Relaxed structures from a DFT study of interstitial Ni at the As core of the perfect 60° dislocation in GaAs (F-43m)

They can include metastable forms and reference structures, such as a clean host or a free molecule. Learned potentials proposed many of the starting structures, and made any amorphous part.

The defect in the dipole's cell (As288Ga288Ni), relaxed in r2SCAN:
577
Lattice="18.9511 -19.7375 -0.8986 22.6495 19.7375 0.508 0 0 16.0337" pbc="T T T"
As 24.833 -0.436 -0.231
As 23.024 -3.711 0.013
Ga 18.346 -2.88 0.001
Ga 25.33 -2.874 0.014
Ga 23.187 -6.175 0.143
As 16.109 -3.753 0.087
As 20.606 -16.858 0.226
Ga 22.972 -16.018 0.238
As 23.179 -13.555 0.246
As 25.605 -10.274 0.235
Ga 20.93 -9.452 0.226
As 20.879 -6.992 0.166
As 27.963 -6.937 0.204
Ga 16.274 -6.192 0.225
As 30.339 -3.444 0.188
Ga 16.116 -16.031 0.271
As 16.272 -13.576 0.33
Ga 25.547 -12.762 0.259
Ga 18.577 -12.739 0.27
As 18.625 -10.283 0.27
Ga 27.96 -9.462 0.263
Ga 30.302 -6.004 0.27
Ga 14.071 -9.47 0.388
As 14.015 -7.047 0.393
As 11.787 -10.278 0.511
Ga 11.664 -3.015 0.456
Ga 32.874 -2.743 0.494
As 11.199 -0.639 0.458
Ga 9.474 -6.337 0.616
As 7.167 -7.037 0.726
As 9.469 -3.948 0.729
As 40.41 -0.435 0.669
As 33.498 -0.32 0.741
Ga 35.907 0.446 0.695
As 36.456 2.87 0.84
Ga 5.174 -2.851 0.871
Ga 32.139 3.975 1.01
Ga 34.445 7.052 0.962
As 5.727 -0.439 1.071
Ga 1.176 0.442 1.058
Ga 8.159 0.352 1.054
As 8.82 2.76 1.14
As 29.904 3.117 1.147
As 32.133 6.365 1.061
As 11.321 5.993 1.247
Ga 27.567 7.084 1.241
Ga 29.819 10.292 1.164
Ga 11.379 3.45 1.26
Ga 13.658 6.912 1.325
As 13.659 9.435 1.274
As 27.528 9.505 1.258
Ga 16.002 10.265 1.348
Ga 25.335 13.593 1.339
Ga 25.455 3.746 1.412
As 18.414 6.151 1.407
As 25.321 6.192 1.353
Ga 20.718 6.983 1.403
As 20.674 9.445 1.375
Ga 22.978 10.284 1.35
As 23.031 12.741 1.379
As 16.063 12.755 1.354
Ga 18.422 13.554 1.398
As 25.507 16.044 1.418
As 16.289 2.828 1.479
As 23.223 2.86 1.505
Ga 18.582 3.687 1.5
As 18.615 16.019 1.46
Ga 20.988 16.864 1.469
As 14.491 -0.557 1.57
As 21.375 -0.442 1.749
Ga 16.712 0.382 1.681
Ga 23.631 0.419 1.73
As 28.282 -0.361 1.768
As 19.529 -3.717 2.027
Ga 21.805 -2.883 1.987
As 26.612 -3.665 2.062
Ga 14.954 -2.938 2.085
Ga 28.954 -2.776 2.12
Ga 30.27 0.909 2.068
Ga 19.512 -16.017 2.237
Ga 22.033 -12.729 2.249
As 22.092 -10.265 2.234
Ga 24.424 -9.453 2.229
As 17.426 -7.012 2.23
As 24.393 -6.978 2.164
Ga 19.705 -6.171 2.162
Ga 26.723 -6.147 2.185
As 17.181 -16.878 2.268
As 19.703 -13.56 2.269
Ga 15.18 -12.722 2.348
As 29.122 -10.328 2.294
Ga 17.486 -9.457 2.279
As 31.478 -6.895 2.307
As 15.2 -10.287 2.378
Ga 12.878 -6.266 2.423
As 12.769 -3.857 2.427
Ga 10.64 -9.507 2.535
Ga 33.854 -6.127 2.454
As 34.012 -3.64 2.506
As 10.614 -7.106 2.59
Ga 36.446 -2.863 2.57
As 36.959 -0.43 2.69
Ga 39.338 0.424 2.682
Ga 6.076 -6.199 2.754
Ga 8.463 -3.08 2.787
Ga 32.569 0.732 2.79
As 6.161 -3.769 2.852
Ga 35.46 3.794 2.863
As 35.539 6.217 2.944
As 2.272 -0.413 3.044
As 33.17 3.088 2.983
As 9.056 -0.716 3.089
Ga 4.655 0.44 3.07
As 5.197 2.868 3.11
Ga 7.652 3.625 3.14
Ga 30.999 7.123 3.089
As 30.968 9.525 3.146
Ga 28.766 3.911 3.168
As 7.758 6.115 3.166
As 28.721 6.318 3.227
Ga 10.143 6.88 3.231
As 12.679 2.701 3.306
As 24.117 9.459 3.347
Ga 12.491 10.309 3.257
Ga 26.397 10.312 3.278
As 26.428 12.747 3.327
Ga 13.158 0.232 3.425
As 26.606 2.914 3.421
Ga 15.002 3.631 3.425
As 14.886 6.117 3.355
As 21.891 6.161 3.412
Ga 17.214 6.963 3.398
Ga 24.168 7.01 3.361
As 17.183 9.441 3.361
Ga 19.512 10.263 3.38
As 19.573 12.729 3.398
Ga 21.902 13.566 3.393
Ga 24.433 16.893 3.438
As 19.788 2.856 3.526
Ga 22.057 3.705 3.495
As 22.097 16.024 3.459
As 17.924 -0.45 3.73
Ga 20.18 0.409 3.718
Ga 27.053 0.497 3.72
As 24.835 -0.438 3.777
As 23.024 -3.71 4.023
Ga 18.352 -2.883 4.013
Ga 25.331 -2.876 4.023
As 16.117 -3.759 4.105
As 20.637 -16.858 4.221
Ga 23.02 -16.024 4.218
As 23.187 -13.557 4.248
As 25.608 -10.276 4.242
Ga 20.928 -9.45 4.236
As 20.878 -6.99 4.176
As 27.962 -6.928 4.216
Ga 16.276 -6.197 4.238
Ga 23.186 -6.173 4.153
As 30.34 -3.441 4.197
Ga 16.108 -16.027 4.284
As 16.269 -13.572 4.342
Ga 25.553 -12.766 4.264
Ga 18.574 -12.735 4.279
As 18.623 -10.281 4.28
Ga 27.957 -9.448 4.28
Ga 30.303 -6 4.281
Ga 14.072 -9.477 4.401
As 14.019 -7.056 4.41
Ga 11.65 -3.013 4.44
As 11.145 -0.638 4.394
As 11.786 -10.281 4.516
Ga 32.874 -2.741 4.504
Ga 9.478 -6.365 4.626
As 7.165 -7.044 4.732
As 9.474 -3.983 4.744
As 40.421 -0.434 4.671
Ga 35.904 0.448 4.705
As 33.496 -0.318 4.751
Ga 5.169 -2.853 4.881
As 36.45 2.873 4.851
Ga 32.139 3.974 5.019
Ga 34.444 7.051 4.969
As 5.707 -0.437 5.08
Ga 8.133 0.339 5.066
Ga 1.193 0.444 5.051
As 8.823 2.748 5.147
As 32.133 6.363 5.07
As 29.904 3.115 5.156
Ga 27.566 7.081 5.249
Ga 29.817 10.286 5.173
Ga 11.368 3.449 5.268
As 11.32 5.997 5.259
Ga 13.658 6.916 5.335
As 13.661 9.439 5.284
As 27.525 9.501 5.266
Ga 25.332 13.591 5.348
Ga 25.458 3.745 5.42
As 18.414 6.15 5.416
As 25.32 6.19 5.361
Ga 20.719 6.982 5.411
As 20.673 9.443 5.384
Ga 16.005 10.267 5.357
Ga 22.976 10.282 5.359
As 23.028 12.739 5.388
As 16.065 12.757 5.363
Ga 18.424 13.556 5.405
As 25.502 16.043 5.427
As 16.268 2.831 5.471
As 23.228 2.858 5.511
Ga 18.57 3.684 5.5
As 18.619 16.021 5.466
Ga 20.993 16.865 5.472
As 14.457 -0.547 5.551
Ga 16.687 0.383 5.678
Ga 23.637 0.419 5.74
As 21.384 -0.444 5.76
As 28.281 -0.361 5.778
As 19.531 -3.718 6.04
Ga 21.807 -2.884 5.999
As 26.612 -3.665 6.074
Ga 14.942 -2.93 6.085
Ga 28.954 -2.776 6.13
Ga 30.269 0.908 6.08
Ga 19.525 -16.019 6.229
As 22.094 -10.268 6.24
Ga 24.426 -9.455 6.236
As 17.426 -7.013 6.243
As 24.394 -6.98 6.173
Ga 19.705 -6.172 6.173
Ga 26.723 -6.147 6.199
As 17.19 -16.879 6.268
As 19.706 -13.561 6.273
Ga 22.037 -12.732 6.251
As 29.122 -10.326 6.304
Ga 17.484 -9.457 6.29
As 31.479 -6.894 6.317
Ga 15.177 -12.718 6.362
As 15.197 -10.283 6.396
Ga 12.875 -6.258 6.429
As 12.757 -3.845 6.423
Ga 10.643 -9.519 6.545
Ga 33.854 -6.126 6.463
As 34.013 -3.639 6.514
As 10.62 -7.122 6.601
Ga 36.448 -2.862 6.577
As 36.963 -0.43 6.694
Ga 39.343 0.424 6.682
Ga 6.075 -6.205 6.76
Ga 8.462 -3.096 6.787
Ga 32.569 0.733 6.801
As 6.159 -3.774 6.859
Ga 35.457 3.797 6.875
As 33.169 3.09 6.994
As 35.537 6.22 6.955
As 9.054 -0.73 7.08
As 2.26 -0.413 7.051
Ga 4.636 0.441 7.075
As 5.199 2.866 7.118
Ga 7.654 3.624 7.145
Ga 30.999 7.121 7.098
Ga 28.766 3.91 7.178
As 7.76 6.113 7.174
As 28.721 6.317 7.236
Ga 10.144 6.883 7.245
As 30.968 9.522 7.154
As 12.684 2.702 7.303
Ga 12.492 10.31 7.269
Ga 26.396 10.309 7.286
As 26.426 12.745 7.335
Ga 13.154 0.233 7.428
As 26.606 2.913 7.431
Ga 15.006 3.633 7.43
As 14.887 6.118 7.363
As 21.891 6.16 7.42
Ga 17.215 6.963 7.407
Ga 24.168 7.009 7.369
As 17.183 9.441 7.37
As 24.116 9.458 7.356
Ga 19.511 10.262 7.389
As 19.571 12.729 7.406
Ga 21.9 13.565 7.402
Ga 24.426 16.891 7.445
As 19.789 2.856 7.523
Ga 22.058 3.704 7.497
As 22.092 16.023 7.467
As 17.92 -0.448 7.724
Ga 20.178 0.409 7.719
Ga 27.053 0.496 7.731
As 24.836 -0.437 7.789
As 23.026 -3.712 8.032
Ga 18.345 -2.881 8.02
Ga 25.331 -2.875 8.033
As 16.107 -3.755 8.108
As 20.627 -16.859 8.224
Ga 23.003 -16.023 8.217
Ga 20.93 -9.453 8.243
As 20.88 -6.993 8.184
As 27.964 -6.937 8.228
Ga 16.272 -6.192 8.245
Ga 23.187 -6.176 8.162
As 30.34 -3.444 8.207
Ga 16.116 -16.031 8.287
As 16.272 -13.577 8.348
As 23.185 -13.558 8.253
Ga 25.553 -12.767 8.273
Ga 18.577 -12.739 8.285
As 18.625 -10.284 8.288
As 25.608 -10.278 8.25
Ga 27.962 -9.463 8.299
Ga 30.303 -6.004 8.293
Ga 14.066 -9.459 8.416
As 14.007 -7.032 8.428
Ga 11.65 -3.006 8.445
As 11.136 -0.634 8.393
As 11.786 -10.278 8.532
Ga 32.875 -2.743 8.513
Ga 9.479 -6.376 8.63
As 7.164 -7.047 8.739
As 9.481 -3.997 8.74
As 40.412 -0.435 8.678
Ga 35.909 0.447 8.712
As 33.5 -0.319 8.759
Ga 5.161 -2.858 8.885
As 36.455 2.872 8.857
Ga 8.11 0.333 9.038
Ga 32.138 3.977 9.03
Ga 34.445 7.053 8.982
As 5.691 -0.441 9.081
Ga 1.178 0.444 9.056
As 8.838 2.732 9.142
As 32.133 6.366 9.08
As 29.904 3.117 9.166
Ga 29.817 10.283 9.18
Ga 11.389 3.456 9.268
As 11.321 5.997 9.271
Ga 13.66 6.913 9.345
Ga 27.565 7.08 9.258
As 13.66 9.436 9.295
As 27.525 9.499 9.274
Ga 25.454 3.744 9.429
As 18.415 6.151 9.426
As 25.319 6.189 9.37
Ga 20.719 6.983 9.42
As 20.673 9.444 9.393
Ga 16.003 10.266 9.366
Ga 22.976 10.282 9.368
As 23.027 12.739 9.397
As 16.063 12.756 9.371
Ga 18.422 13.555 9.414
Ga 25.33 13.589 9.356
As 25.496 16.041 9.433
As 14.478 -0.553 9.536
As 16.293 2.834 9.466
As 23.222 2.859 9.52
Ga 18.586 3.686 9.5
As 18.616 16.02 9.475
Ga 20.989 16.864 9.481
Ga 16.702 0.387 9.677
Ga 23.631 0.419 9.748
As 21.376 -0.443 9.767
As 28.283 -0.36 9.787
As 19.529 -3.718 10.045
Ga 21.805 -2.884 10.005
As 26.612 -3.665 10.082
Ga 14.941 -2.929 10.094
Ga 28.955 -2.776 10.139
Ga 30.271 0.909 10.087
Ga 19.524 -16.021 10.239
As 22.094 -10.27 10.249
Ga 24.426 -9.459 10.246
As 17.426 -7.012 10.249
As 24.394 -6.982 10.181
Ga 19.705 -6.172 10.18
Ga 26.723 -6.147 10.206
As 17.19 -16.881 10.278
As 19.706 -13.564 10.281
Ga 22.036 -12.735 10.259
As 29.124 -10.359 10.321
Ga 17.486 -9.457 10.297
As 31.476 -6.904 10.327
Ga 15.18 -12.721 10.366
As 15.199 -10.286 10.398
Ga 12.863 -6.218 10.451
Ga 33.851 -6.131 10.472
As 12.736 -3.792 10.461
As 34.012 -3.643 10.523
Ga 10.643 -9.506 10.56
As 10.616 -7.105 10.618
Ga 36.446 -2.865 10.586
As 36.963 -0.432 10.704
Ga 39.343 0.422 10.694
Ga 6.073 -6.209 10.767
Ga 8.457 -3.112 10.769
Ga 32.571 0.732 10.808
As 6.152 -3.779 10.863
Ga 35.461 3.795 10.882
As 8.994 -0.74 11.05
As 33.171 3.089 11.001
As 35.539 6.218 10.963
As 2.243 -0.414 11.056
Ga 4.609 0.446 11.067
As 5.176 2.868 11.116
Ga 7.625 3.619 11.099
Ga 31 7.126 11.108
Ga 28.764 3.913 11.187
As 7.757 6.105 11.179
As 28.722 6.32 11.246
As 30.969 9.529 11.165
As 12.765 2.733 11.272
Ga 10.159 6.83 11.292
Ga 12.485 10.296 11.283
Ga 26.396 10.308 11.294
As 26.424 12.743 11.344
Ga 13.219 0.297 11.395
As 26.605 2.915 11.44
Ga 15.06 3.652 11.429
As 14.892 6.125 11.375
As 21.89 6.159 11.429
Ga 17.216 6.969 11.418
Ga 24.167 7.008 11.378
As 17.184 9.444 11.379
As 24.116 9.457 11.364
Ga 19.511 10.264 11.398
As 19.571 12.729 11.415
Ga 21.899 13.564 11.411
As 19.783 2.857 11.537
Ga 22.053 3.703 11.509
As 22.09 16.023 11.476
Ga 24.424 16.888 11.453
As 17.911 -0.446 11.737
Ga 20.171 0.41 11.73
Ga 27.052 0.498 11.738
As 24.834 -0.436 11.795
As 23.024 -3.711 12.039
Ga 18.347 -2.879 12.026
Ga 25.33 -2.875 12.04
As 16.11 -3.753 12.114
As 20.627 -16.86 12.236
Ga 23.002 -16.024 12.233
As 20.88 -6.993 12.191
As 27.962 -6.937 12.233
Ga 23.187 -6.175 12.169
As 30.34 -3.444 12.214
Ga 16.116 -16.031 12.296
As 23.181 -13.56 12.264
Ga 25.548 -12.778 12.281
Ga 18.578 -12.739 12.294
As 18.625 -10.284 12.295
As 25.608 -10.285 12.258
Ga 20.93 -9.454 12.251
Ga 27.96 -9.461 12.297
Ga 16.274 -6.192 12.253
Ga 30.302 -6.005 12.298
As 11.139 -0.526 12.304
As 16.273 -13.577 12.355
Ga 14.069 -9.466 12.415
As 14.012 -7.041 12.422
As 11.787 -10.278 12.54
Ga 11.624 -2.947 12.506
Ga 32.874 -2.743 12.52
Ga 9.481 -6.344 12.648
As 40.414 -0.437 12.69
Ga 35.908 0.446 12.72
As 7.169 -7.032 12.751
As 9.465 -3.952 12.758
As 33.499 -0.32 12.767
Ga 5.147 -2.895 12.899
Ga 7.897 0.322 12.939
As 36.456 2.87 12.865
Ga 32.139 3.976 13.036
Ga 34.445 7.053 12.989
As 5.587 -0.469 13.104
Ga 1.182 0.443 13.074
As 32.133 6.365 13.088
As 8.567 2.72 13.2
As 29.904 3.117 13.173
Ga 29.82 10.296 13.191
Ga 11.394 3.092 13.286
As 11.302 5.82 13.282
Ga 27.567 7.086 13.267
As 13.647 9.399 13.301
As 27.529 9.507 13.283
Ga 25.454 3.746 13.438
As 18.415 6.15 13.434
As 25.321 6.192 13.378
Ga 13.605 6.853 13.354
Ga 20.718 6.981 13.429
As 20.672 9.442 13.402
Ga 15.989 10.249 13.375
Ga 22.975 10.279 13.377
As 16.057 12.744 13.38
As 23.024 12.735 13.406
Ga 18.417 13.549 13.423
Ga 25.326 13.581 13.366
As 25.483 16.031 13.446
As 16.279 2.834 13.494
As 23.223 2.86 13.529
Ga 18.576 3.684 13.519
As 18.614 16.016 13.484
Ga 20.988 16.862 13.492
As 14.442 -0.538 13.565
Ga 16.68 0.384 13.69
Ni 10.094 1.05 13.658
As 21.376 -0.442 13.774
As 28.282 -0.36 13.794
Ga 23.631 0.421 13.756
Ga 21.804 -2.883 14.013
As 19.529 -3.717 14.052
As 26.611 -3.665 14.089
Ga 14.943 -2.92 14.096
Ga 28.954 -2.776 14.146
Ga 30.27 0.909 14.095
As 24.393 -6.982 14.188
Ga 19.705 -6.171 14.187
Ga 26.722 -6.147 14.211
As 17.189 -16.881 14.287
Ga 19.523 -16.02 14.251
As 19.705 -13.563 14.291
Ga 22.035 -12.735 14.272
As 29.12 -10.359 14.313
As 22.094 -10.27 14.257
Ga 17.487 -9.458 14.304
Ga 24.426 -9.459 14.251
As 17.427 -7.013 14.256
As 31.476 -6.905 14.332
Ga 15.18 -12.722 14.373
As 15.2 -10.286 14.403
Ga 12.871 -6.246 14.442
Ga 33.85 -6.132 14.478
As 12.756 -3.827 14.45
As 34.011 -3.644 14.531
Ga 10.641 -9.505 14.565
As 10.615 -7.104 14.624
Ga 36.446 -2.865 14.595
As 36.962 -0.433 14.713
Ga 39.342 0.422 14.704
Ga 6.091 -6.18 14.78
Ga 8.498 -3.002 14.796
Ga 32.57 0.732 14.816
As 6.194 -3.743 14.878
Ga 35.461 3.795 14.89
As 33.171 3.089 15.009
As 35.539 6.217 14.971
As 9.155 -0.616 15.099
As 2.243 -0.414 15.079
Ga 4.609 0.446 15.139
Ga 31 7.125 15.115
As 5.123 2.87 15.165
Ga 7.542 3.627 15.228
Ga 28.765 3.913 15.194
As 7.742 6.109 15.198
Ga 10.15 6.829 15.226
As 30.969 9.527 15.172
As 28.722 6.32 15.253
Ga 12.484 10.295 15.278
Ga 26.403 10.32 15.304
As 12.75 2.669 15.383
As 26.605 2.915 15.448
As 14.886 6.113 15.379
As 21.893 6.162 15.438
Ga 17.21 6.963 15.422
Ga 24.17 7.013 15.386
As 17.182 9.44 15.387
As 24.122 9.464 15.373
Ga 19.509 10.262 15.405
As 19.57 12.728 15.424
As 26.44 12.758 15.352
Ga 21.898 13.564 15.42
Ga 13.202 0.222 15.502
As 19.783 2.858 15.549
Ga 15.038 3.634 15.473
Ga 22.054 3.705 15.519
As 22.089 16.022 15.487
Ga 24.422 16.888 15.469
As 17.911 -0.447 15.743
Ga 20.171 0.41 15.736
Ga 27.051 0.498 15.746
